Simulation summary

When AgCu [P4/mmm] (+2% uniaxial strain along [100]) is calculated with LAK, the mean density of states in a window of roughly ±0.2 eV centred on E$_F$ is 0.269 states/eV per atom and the average band velocity magnitude at E$_F$ is 12.70 10⁵ m/s.
When RuGe [Pnma] is calculated with r2SCAN meta-GGA, the mean density of states in a window of roughly ±0.2 eV centred on E$_F$ is 0.774 states/eV per atom and the E − E(P213) is 47.03 meV per atom.